First-principles data

Pt<sub>2</sub>Al<sub>3</sub> in P-3m1, No. 164, -0.5% [0001] uniaxial strain by DFT-PBEsol -> mean transverse strain 0.135 %
otavite (CdCO<sub>3</sub>), -0.75% [0001] uniaxial strain by DFT-PBEsol -> mean transverse strain 0.207 %
MgZnSe<sub>2</sub> in R-3m, No. 166, -2.4% [0001] uniaxial strain by DFT-PBEsol -> mean transverse strain 0.578 %
CaC<sub>2</sub>-I, +1.5% [110] uniaxial strain by DFT (r2SCAN) -> mean transverse strain -0.180 %
KLiTe in P4/nmm, No. 129, +2% [001] uniaxial strain by DFT-PBEsol -> mean transverse strain -0.554 %
MgCdS2 in P3m1, +1.5% uniaxial strain along [0001] by DFT-PBEsol -> mean transverse strain -0.476 %
B<sub>2</sub>NP in P-4m2, No. 115, +4.5% [001] uniaxial strain by DFT (r2SCAN) -> mean transverse strain -0.755 %
CaCN<sub>2</sub> in R-3m, No. 166, +1.5% [0001] uniaxial strain by DFT-PBEsol -> mean transverse strain -0.585 %
Al<sub>3</sub>BN<sub>2</sub>P<sub>2</sub> in P-4m2, No. 115, +1.6% [001] uniaxial strain by DFT (r2SCAN) -> mean transverse strain -0.499 %
GaAl2P3 in I-4m2, -0.8% uniaxial strain along [001] by DFT-PBEsol -> mean transverse strain 0.268 %
ScInN<sub>2</sub> in R3m, No. 160, +0.75% [11-20] uniaxial strain by DFT-PBEsol -> mean transverse strain -0.262 %
hexagonal InGaO<sub>3</sub> in P6<sub>3</sub>/mmc, No. 194, +0.8% [0001] uniaxial strain by DFT-PBEsol -> mean transverse strain -0.243 %